r²SCAN + spin-orbit coupling predicts that holes in TeO3 (tellurium(VI) oxide) in C2/m, monoclinic has a Seebeck coefficient at 600 K (doping 1e+18 per cm³) of 846 μV/K, a Seebeck coefficient at 600 K (doping 1e+19 per cm³) of 648 μV/K, a Seebeck coefficient at 600 K (doping 1e+20 per cm³) of 450 μV/K and a Seebeck coefficient at 600 K (doping 1e+21 per cm³) of 257 μV/K.
r²SCAN gives ZnPtTeO6 in P-31c a nearest neighbours (Te–O) of 1.95 Å, a nearest neighbours (Pt–O) of 2.01 Å and a nearest neighbours (Zn–O) of 2.14 Å.